Calculated properties

| Formula | Functional | Result |
|---|---|---|
| CaCd2As2(0001)/AgI(111)A heterostructure, lattice match 2 | r²SCAN+rVV10 with HSE06 band edges | barrier height for holes going from the film to the substrate 0.779 eV; barrier height for electrons going from the substrate to the film -0.592 eV |
| P21/c La2Si2O7(011) on Pnma CaTiO3(001) | r²SCAN+rVV10 with HSE06 band edges | barrier height for holes going from the film to the substrate -0.220 eV; barrier height for electrons going from the substrate to the film 2.80 eV |
| PdSe2(001)/PbS(100) heterostructure | r²SCAN+rVV10 with HSE06 band edges | barrier height for holes going from the film to the substrate -0.511 eV |
| Fm-3m RbI(110) on Ia-3 Lu2O3(110) | r²SCAN+rVV10 with HSE06 band edges | barrier height for holes going from the film to the substrate 0.110 eV; barrier height for electrons going from the substrate to the film -1.00 eV |
| F-43m InSb(110) on I-42m Ag2BaGeS4(001) | r²SCAN+rVV10 with HSE06 band edges | barrier height for holes going from the film to the substrate 0.764 eV |
| Fddd Sc2Se3(001) on R-3m RbLaO2(10-14) | r²SCAN+rVV10 with HSE06 band edges | barrier height for holes going from the film to the substrate 1.93 eV; barrier height for electrons going from the substrate to the film -1.57 eV |
| P-3m1 SrMg2As2(0001) on Fm-3m SnTe(111) | r²SCAN+rVV10 with HSE06 band edges | barrier height for holes going from the film to the substrate -0.849 eV; barrier height for electrons going from the substrate to the film 0.754 eV |
| R-3m B(10-11) on Fm-3m SrO(100) | r²SCAN+rVV10 with HSE06 band edges | barrier height for holes going from the film to the substrate 4.04 eV; barrier height for electrons going from the substrate to the film 1.32 eV |